According to PET-OMat-S+D3(BJ) (machine-learned potential), Zn on the Al site (site 2 of 2) in defect chalcopyrite CdAl2Te4 (1 in 10) has a substitution energy E_sub of 0.6 eV.
At the DFT-LDA level, IrPtGeSi(010) (P2_1/m) (7.2 Å film) (remark: doubtful: it includes the strain energy of another functional's geometry) shows a surface energy of 2.2 J/m².
According to DFT (PBEsol), Ba2Mg3Hf2Co2 (P2/m) has a near-Fermi-level density of states (DOS, window half-width ≈ 0.4 eV) of 0.839 states/eV per atom.
At the PET-OMAD-S (machine-learned potential) level, a neutral Au vacancy (next to 2 Al and 6 Ga) in Au4Ga7Al (Amm2) (24-atom cell, from the pure elements) shows an E_f of 1.6 eV.
According to DFT (PBEsol), GaAl3O6 (R-3) has an average volume per atom of 9 A^3/atom.
According to PBE+D3(BJ), a two-dimensional crystal of 1T-SnSe2 (3 layers) has an electron affinity χ of 5.3 eV. Measurements on SnSe2 (P-3m1) find an electron affinity of 5.18 eV (n-type).
At the DFT (PBE) level, neutral Si on the N site in willemite-II Si3N4 (28-atom cell) shows a total magnetic moment per cell of 1 Bohr magnetons and a maximum atom-resolved spin moment of 0.172 Bohr magnetons.
According to PBE+D3, a two-dimensional crystal of BiSbSe3 (Cm) (1 layer) (remark: doubtful) has an ionization potential (IP) of 5.8 eV.
At the DFT (PBEsol) level, Sb on the Ir site in RuIrO4 (Cmmm) (1 in 4) shows a near-Fermi-level density of states (DOS, window half-width ≈ 0.4 eV) of 0.490 states/eV per atom.
At the DFT (PBEsol) level, Mn on the Cd site in cinnabar CdTe (8.33% Mn) shows a total magnetic moment per cell of 5 Bohr magnetons and a maximum atom-resolved spin moment of 4.164 Bohr magnetons.
At the DFT (PBE) level, Pb4TeSe3 (R3m) shows a theoretical density of 7.747 g cm⁻³, a mean distance to the closest neighbouring atom of 3.032 Å, an a-axis lattice constant of 8.936 Å, a c-axis lattice parameter of 11.10 Å and a mean Pb–neighbor distance (3 nearest neighbors) of 3.050 Å.
At the MACE-MPA-0 (machine-learned potential) level, Ni2InSb(100) (Pmn2_1) (7.6 Å film) shows a surface energy of 0.9 J/m².